{"formula": "Hf2GaN", "sg": "R3m", "xc": "r²SCAN", "states at the Fermi level [per eV per atom]": 0.31}
{"formula": "Y4NiPd", "sg": "C2/c", "xc": "r²SCAN", "states at the Fermi level [per eV per atom]": 1.05}
{"formula": "Ni15Zn4Ga", "sg": "P4/mmm", "xc": "r²SCAN", "states at the Fermi level [per eV per atom]": 0.63}
{"formula": "Sr2Pt2Au", "sg": "C2/c", "xc": "r²SCAN", "states at the Fermi level [per eV per atom]": 0.27}
{"formula": "CaZn5", "sg": "Cmcm", "xc": "r²SCAN", "states at the Fermi level [per eV per atom]": 0.35}
{"formula": "HfRh", "sg": "Pm-3m", "xc": "r²SCAN", "states at the Fermi level [per eV per atom]": 0.86}
{"formula": "AgAu6Zn6", "sg": "P6/mmm", "xc": "r²SCAN", "states at the Fermi level [per eV per atom]": 0.27}
{"formula": "V2CuAl", "sg": "P4/mmm", "xc": "r²SCAN", "states at the Fermi level [per eV per atom]": 0.45}
{"formula": "Ti3Mn2Pt", "sg": "P4/mmm", "xc": "r²SCAN", "states at the Fermi level [per eV per atom]": 0.27}
{"formula": "Ag6Ga", "sg": "R-3m", "xc": "r²SCAN", "states at the Fermi level [per eV per atom]": 0.27}
{"formula": "ZrNiZn4", "sg": "Pmma", "xc": "r²SCAN", "states at the Fermi level [per eV per atom]": 0.47}
{"formula": "MgCo4Sn6", "sg": "I-42m", "xc": "r²SCAN", "states at the Fermi level [per eV per atom]": 0.42}